Sr3WO6 (space group Fm-3m) was studied in HSE06 hybrid DFT, where its net magnetic moment μ equals 0.00 μB per atom.

Within r2SCAN meta-GGA, Eu$_{3}$O$_{7}$V$_{2}$ (space group I4/mmm, #139) is found to have a net magnetic moment μ of 1.92 μB per atom.

AsBaLi (space group P-6m2, #187) was studied in r2SCAN meta-GGA, where its net magnetic moment μ equals 0.00 μB per atom.

Within DFT (PBE), CdS$_{4}$SiSr (space group Ama2, #40) is found to have a net magnetic moment μ of 0.00 μB per atom.

SrLaTiO4 (space group P4/nmm) was studied in r2SCAN meta-GGA, where its net magnetic moment μ equals 0.00 μB per atom.

Within r2SCAN+rVV10, Ba$_{2}$HfTe$_{4}$ (space group Cmmm, #65) is found to have a net magnetic moment μ of 0.00 μB per atom.

Within DFT (PBE), BaNiS$_{2}$ (space group P4/nmm, #129) is found to have a net magnetic moment μ of 0.00 μB per atom.

MgCr2O4 (space group P2/m) was studied in r2SCAN+U, where its net magnetic moment μ equals 0.00 μB per atom.

Within DFT (PBE), Cl$_{6}$K$_{3}$Lu (space group R-3c, #167) is found to have a net magnetic moment μ of 0.00 μB per atom.

divanadium phosphide (space group P-62m, #189) was studied in r2SCAN meta-GGA, where its net magnetic moment μ equals 0.00 μB per atom.

BrF$_{5}$Rb$_{2}$Si (space group Pnma, #62) was studied in r2SCAN+rVV10, where its net magnetic moment μ equals 0.00 μB per atom.

CeHN (space group R-3m, #166) was studied in r2SCAN meta-GGA, where its net magnetic moment μ equals 0.00 μB per atom.